Computed values

At the RPBE//rev-vdW-DF2 level, the reaction Ru(Me-amd)2(CO)2* + O* → Ru(Me-amd)(CO)2* + CH3NC(CH3)(O)NCH3* on Ru(10-15) (Me-amd: N,N'-dimethylacetamidinate) (remark: this method puts whole depositions too far uphill) shows a ΔEr (each adsorbed species calculated separately) of 0.12 eV. At the PBE0-D3(BJ) level, gaseous AlH2(SH) shows a dipole moment of 0.95 D, an E_HOMO of -7.87 eV, a calculated HOMO-LUMO separation of 6.41 eV, a ZPVE of 59.3 kJ/mol, a standard entropy S° at 298 K of 268 J/(mol K) and a harmonic wavenumber of the strongest infrared band of 763 cm⁻¹. At the ωB97X-D3(BJ) level, the reactant complex of the gas-phase abstraction BCl3 + SiCl3 → BCl2 + SiCl4 (doublet) shows an interatomic distance R(B-Cl) for the bond cleaved during the reaction of 1.78 Å, a Mayer bond order of the B–Cl bond broken in the reaction of 1.23, a Si–Cl distance (bond formed in the reaction) of 3.07 Å and a Mayer bond index of the Si-Cl bond that the reaction creates of 0.09. At the PBE0-D3(BJ) level, the gas-phase reaction [AlMe2(OEt)]2 → 2 AlMe2(OEt) (remark: not checked against measurements) shows a ΔH_298K of dissociation of 247.9 kJ/mol and an entropy change of the reaction at 298 K and 1 bar of 231 J/(mol K). At the HISS level, a sulfur substitutional on oxygen in indium gallium zinc oxide (InGaZnO₄) (space group P2/m) (with its cations ordered, on the O site with 1 Ga + 3 In neighbours at a mean 2.15 Å, net spin 1 μB at charge +1 and 0 μB at charge 0, in a metastable form at charge +1) (remark: one charge is never the lowest (negative U); such barriers missed their lab check, and real ones can be far lower) shows a height of the crossing point above the initial-state minimum in the configuration coordinate diagram, electron capture at q = +1 of 0.61 eV, a non-radiative electron-capture barrier by Marcus theory, starting from charge state +1 of 1.14 eV, a classical h⁺ capture barrier (CCD curve crossing, q_initial = 0) of 0.00 eV and a non-radiative hole-capture barrier by Marcus theory, starting from charge state 0 of 0.00 eV. At the B2GP-PLYP-D3(BJ)//ωB97X-D3(BJ) level, electron-impact cracking of BCl(NH₂)₂ gas to BCl(NH₂)⁺ + NH₂ + 2e⁻ (remark: not checked against measurements) shows a thermochemical threshold Eth(0 K) of 12.25 eV. According to DFT (r2SCAN), a Zn atom (bonded to 5 O; 3.31 Å from the defect) at an O vacancy holding one H (charge +1; as H on metal; the missing O was bonded to 1 In, 1 Ga and 2 Zn; nearest metals Ga at 1.9 Å, Zn at 2.0 Å, In at 2.5 Å, Zn at 2.6 Å and Zn at 3.3 Å) in a-InGaZnO (In:Ga:Zn = 1:1:4) (remark: such values missed their lab check; a learned potential made the glass) has an electric quadrupole interaction constant C_Q(⁶⁷Zn) of 26.0 MHz and a quadrupolar asymmetry parameter ηQ of 0.88. According to ωB97M(2)//PBE0-D3(BJ), the gas-phase reaction Sn(OMe)4 → Sn(OMe)3 + OMe (remark: not checked against measurements) has a bond strength as the dissociation enthalpy at T = 298 K of 309.4 kJ/mol. According to optB88-vdW//rev-vdW-DF2, SiBr₂Cl₂ on the Si/Ti-terminated C54 TiSi₂(131) surface (a < b < c setting) (remark: the same calculation in rev-vdW-DF2 missed its lab check on binding energies; some starts fell apart, so it may be short-lived) has a harmonic Gibbs free energy of adsorption at 10 Pa and 200 °C of 0.30 eV, a harmonic Gibbs free energy of adsorption at 10 Pa and 300 °C of 0.56 eV and a harmonic Gibbs free energy of adsorption at 10 Pa and 400 °C of 0.81 eV. According to r²SCAN+rVV10//rev-vdW-DF2, CH₃CH₂CH₂C* → CH₃CH₂CHC* + H* on the Sc/Si-terminated ScSi(010) surface (lattice constants c < a < b) (remark: the same calculation in rev-vdW-DF2 missed its lab check; the program warned about an electronic state) has an Ea from the adsorbed reactant of 0.74 eV. According to DFT-PBEsol, W(110)-supported Sb3 cluster (unreacted with the surface) (remark: the same calculation in r2SCAN+rVV10 missed its lab check) has an energy of the heaped or upright form less the flat-lying form of 3.04 eV. At the HSE06-D3(BJ)//r²SCAN+rVV10 level, the reaction [C2H5O]* + Ru(EtCp)2 → EtCp* + [C2H5O]Ru(EtCp) (Ru(EtCp)2 = bis(ethylcyclopentadienyl)ruthenium) at a full inhibitor layer of ethanol (bound by EtOH + OH* → C2H5O* + H2O; 5.6 per nm²) on Cu₂O(100) with 5.6 bridging OH/nm² (model of native copper oxide) (1.43 nm² cell) (remark: not checked against measurements; from a constrained structure, not a true saddle) shows an energy of the transition state with respect to the separated reactants of 5.60 eV and a ΔE‡ (from the adsorbed state) of 6.20 eV. According to r²SCAN+rVV10, the reaction O-Ru(C5H5)* + HCOOH → O-Ru(O2CH)* + CpH (co-reactant's ligand exchange; following O-H* + RuCp2 → O-Ru(C5H5)* + CpH; the grafted Ru is bonded to one O and one OH of the surface) on OH-terminated α-cristobalite SiO₂(101), 4.9 single SiOH/nm² (1.63 nm² cell) (remark: other bonds change too) has a zero-point vibrational energy (ZPVE) correction to the reaction energy between separated reactants and separated products of -0.04 eV. At the DFT (r2SCAN) level, a substitutional nitrogen impurity (N_O) in an amorphous oxide of In and Ga in the atomic ratio 2:1 (at an O site originally bonded to In at 2.12 Å, In at 2.15 Å, In at 2.24 Å, In at 2.26 Å) (remark: a learned potential made the glass; not checked against measurements, and a related check on crystals missed; the RPA puts such levels lower in energy; one site in one model) shows a (+/−) CTL below the CBM of 0.21 eV. According to scalar-relativistic PBE0, an isolated neutral As–Os atom pair (lowest electronic state found, relative to the separate atoms) (remark: not checked against measurements) has an interaction potential at an internuclear distance of 0.8 Å of 504.7 eV and an interaction potential at an internuclear distance of 0.9 Å of 308.7 eV. According to rev-vdW-DF2, cyclo[C(CH₂)CHCHCHCH]* + O* → cyclo[C(CH)CHCHCHCH]* + OH* on Ir(211) (remark: this method missed its lab check) has a barrier height from the separately adsorbed reactants of 1.67 eV. At the harmonic transition-state theory on r²SCAN+rVV10//rev-vdW-DF2 level, the cyclo[CH(SiCl₂)CHCHCHCH](a) → cyclo[CH(SiCl)CHCHCHCH](a) + Cl(a) step on a TaSi₂(101̄2) slab with Si termination (remark: the same calculation in rev-vdW-DF2 missed its lab check on barriers) shows a log₁₀ of the forward rate constant kf (s⁻¹) at 200 °C of 9.6, a log₁₀ of the forward rate constant kf (s⁻¹) at 300 °C of 10.2, a log₁₀ of the forward rate constant kf (s⁻¹) at 400 °C of 10.6 and a log10(k_rev/s⁻¹) at 300 °C, per site at unit coverages of 7.9. According to HSE06 ΔSCF on r²SCAN+rVV10 geometries, a Cl atom (in BCl2; bonded to B, and to Al of the surface) of reacted BCl3 (split into BCl2 (on Al and N) and Cl (on Al)) on bare AlN(10-10) (coverage 1.08 per nm²) (remark: not checked against measurements; other products may be lower) has a Cl 2p3/2 BE shift (reference: Cl attached to B in BCl₃ vapor) of -0.65 eV. According to rev-vdW-DF2 on r²SCAN+rVV10 geometries, one Sb atom on free-standing monolayer 1T-HfS2 with one S vacancy in the upper face (remark: not checked against measurements; may not be converged) has a top-to-bottom penetration barrier (Eb) from the as-landed adsorbed state of 4.09 eV and a penetration barrier from below, relative to the landing site of 1.80 eV. According to RPBE//rev-vdW-DF2, the reaction RhH(PF3)4(g) + Al(CH3)3(g) → RhAl(s) + 4 PF3(g) + C2H6(g) + CH4(g) (remark: this method missed its lab check, putting depositions too far uphill) has a reaction energy (electronic) of -1.86 eV, a Gibbs free energy change at 200 °C for gaseous reactants and products each at 1 bar of -4.45 eV, a Gibbs free energy change at 300 °C for gaseous reactants and products each at 1 bar of -4.97 eV and a Gibbs free energy change at 400 °C for gaseous reactants and products each at 1 bar of -5.47 eV. At the DFT (r2SCAN) level, an O atom (bonded to 3 In; to 3 In and 1 Zn without the defect; 2.67 Å from the defect) at an O vacancy holding one H (charge -1; as H on metal; the missing O was bonded to 1 In, 1 Ga and 2 Zn; nearest metals Ga at 1.7 Å, Zn at 2.1 Å, In at 2.5 Å, Zn at 2.9 Å and Zn at 3.5 Å) in amorphous In-Ga-Zn oxide (In:Ga:Zn = 4:2:3) (remark: not checked against measurements; a learned potential made the glass; it may ionize in a larger cell; metals trap two of the electrons, and in HSE06 such forms are almost never as stable as charge +1; without the cell's charged background, about 0.2 eV higher per unit of positive charge; with the core hole its sign may differ) shows an initial-state ΔBE(O 1s) vs. the O mean in the defect-free film of -0.12 eV and an initial-state chemical shift of the O 1s XPS binding energy from the same atom's defect-free value of -0.15 eV. According to r²SCAN on r²SCAN+rVV10 geometries, a surface Mo atom (bonded to 10 Mo, and to O and 2 N of the adsorbate; level with the adsorbate-free surface's top heavy atom) beside intact adsorbed N2O on clean Mo(110) (coverage 0.89 per nm²) (remark: at best metastable, as a reacted form is lower) has a Bader effective charge of molybdenum in the ground state of 0.55 e and a Mo Bader charge (core-hole state, incl. hole charge) of 0.10 e. At the hybrid DFT (HSE06) level, Mg,O-codoped wurtzite Al₀.₆₇Sc₀.₃₃N with 8.33% of the cation sites occupied by Mg and 8.33% of the anion sites by O (stress-free, one quasi-random Al28Sc16Mg4N44O4 cell, single domain) (remark: not checked against measurements) shows an e33 piezoelectric coefficient of 2.93 C/m2, an e31 piezoelectric coefficient of -0.82 C/m2, an e15 piezoelectric coefficient of -0.22 C/m2 and a piezoelectric stress constant e31,f of a clamped thin film of -2.98 C/m2. At the r²SCAN-D4//ωB97X-D3(BJ) level, the reactant complex of the gas-phase oxidative addition Ru(tmm)(CO)2 + HI → RuH(tmm)I(CO)2 (singlet; tmm: trimethylenemethane) (remark: not checked against measurements) shows a H(298 K) − ΣH(free reactants, 298 K) of -75.3 kJ/mol. According to CCSD(T)//ωB97X-D3(BJ), the gas-phase dissociation SiCl(OEt) → Si(OEt) + Cl (remark: not checked against measurements) has a ΔE_diss(0 K) of 4.62 eV. At the r²SCAN ΔSCF level, As on Si's site in 4H-SiC (space group P63mc) (4H polytype, charge +1, on the Si site with 4 C at 1.88 to 1.89 Å, atom: Si with 4 C at 1.87 to 1.90 Å, 3.1 Å from the defect) (remark: such values missed their lab check; the frozen core may make Si's shifts 10 to 20% too large) shows a Si 2p XPS chemical shift vs. the equivalent site in the defect-free crystal of 0.45 eV, a Si 2p binding energy minus its site-averaged value in the defect-free lattice of 0.43 eV, an initial-state contribution to the Si 2p core-level shift relative to the same site in the perfect crystal of 0.45 eV and a final-state contribution to the Si 2p core-level shift relative to the same site in the perfect crystal of 0.00 eV. At the HSE06 on r²SCAN+rVV10 geometries level, layered hexagonal (held flat) AlN with Sc on 27.1% of the cation sites (stress-free, one quasi-random Al35Sc13N48 cell) (remark: this method missed its lab check) shows a calculated electronic band gap (counting any defect levels) of 3.05 eV. According to HSE06 ΔSCF on r²SCAN+rVV10 geometries, an F atom (bonded to Si of the surface; one of 3 alike) of reacted ClF3 (split into Cl (on Si) and 3 × F (on Si)) on silicon (100) surface (2×1) whose dimers each carry one hydrogen atom and one OH group, with all the groups on the same side of the row (coverage 0.85 per nm²) (remark: other products may be lower) has a F 1s binding energy (referenced to the vacuum level of the adsorbate-free surface, calibrated to one measured line) of 689.55 eV. At the B2GP-PLYP-D3(BJ)//ωB97X-D3(BJ) level, gaseous CoI2 (name: cobalt diiodide) (remark: not checked against measurements) shows a vertical IP of 9.01 eV and an adiabatic electron affinity (EA_a) of 3.14 eV. According to DFT (r2SCAN), an O atom (bonded to 1 In, 1 Ga and 1 Zn at 1.85 to 2.13 Å) in a-InGaZnO (In:Ga:Zn = 5:1:3) (defect-free, quenched sample 1) (remark: such values missed their lab check; a learned potential made the glass) has a C_Q(¹⁷O) of 4.41 MHz and a quadrupolar asymmetry parameter ηQ of 0.42. At the scalar-relativistic r²SCAN level, an isolated pair of neutral Al and Pt atoms (lowest electronic state found, the interaction energy over the bare nuclei's repulsion) (remark: not checked against measurements) shows a Coulomb screening function at an internuclear distance of 0.25 Å of 0.163, a Coulomb screening function at an internuclear distance of 0.3 Å of 0.125, a Coulomb screening function at an internuclear distance of 0.35 Å of 0.0980, a Coulomb screening function at an internuclear distance of 0.4 Å of 0.0781, a Coulomb screening function at an internuclear distance of 0.45 Å of 0.0626 and a Coulomb screening function at an internuclear distance of 0.5 Å of 0.0504. At the r²SCAN+rVV10//rev-vdW-DF2 level, the decomposition of Mo(N(CH₃)₂)4* to Mo(N(CH₃)₂)3* and N(CH₃)₂* on the silicon-terminated (110) surface of Mo₃Si (remark: this method puts whole depositions too far uphill; an adsorbed state has a lower form, perhaps behind a barrier) shows a ΔEr (each adsorbed species calculated separately) of -3.18 eV.